| crystal | space group | functional | result |
|---|---|---|---|
| C₂₁H₁₅ClO₂S | No. 2 | r2SCAN+rVV10 shifted to the HSE06 gap | refractive index at long wavelengths 1.90; electronic permittivity 3.59; refractive index at 589 nm 1.99; birefringence at long wavelengths 0.440; birefringence at 589 nm 0.560; Abbe number 11 |
| Cu₆VWSe₈ | No. 216 | r2SCAN shifted to the HSE06 gap | refractive index at long wavelengths 2.87; electronic permittivity 8.23; refractive index at 589 nm 2.58; onset of direct absorption at 1 per μm 1.39 eV; calculated onset above band gap 0.13 eV; onset of direct absorption at 10 per μm 1.40 eV |
| V3O7 | Pmmn | r2SCAN+U+rVV10 shifted to the HSE06 gap | refractive index at long wavelengths 2.24; electronic permittivity 5.04; refractive index at 589 nm 2.47; birefringence at long wavelengths 0.277; birefringence at 589 nm 0.482; onset of direct absorption at 1 per μm 2.43 eV |
| Cs2CeTe3O12 | R-3m | r2SCAN shifted to the HSE06 gap | refractive index at long wavelengths 1.87; electronic permittivity 3.50; refractive index at 589 nm 1.92; birefringence at long wavelengths 0.051; birefringence at 589 nm 0.059; Abbe number 25 |